At the r2SCAN+rVV10 level, ZrO$_{2}$ + 12.5 at.% Ga (cation basis), orthorhombic Pbca, antipolar, with 3.12% of O sites empty to balance the dopant charge (+2% biaxial strain relative to the polar phase's (111) plane, lowest-energy orientation for this phase, one Zr$_{28}$Ga$_{4}$O$_{62}$ SQS cell) (remark: not checked against measurements) shows a calculated band gap (counting any defect levels) of 4.15 eV.
According to GGA-PBEsol, tetragonal (P42/nmc) ZrO2 with Al on 12.5% of the cation sites and compensating vacancies on 3.12% of the O sites (clamped to the polar phase's (111) plane at 0% biaxial strain, in its own lowest orientation, one quasi-random Zr28Al4O62 cell) (remark: not checked against measurements; the tetragonal cell is distorted, and is tetragonal only on average) has a calculated band gap (counting any defect levels) of 3.81 eV.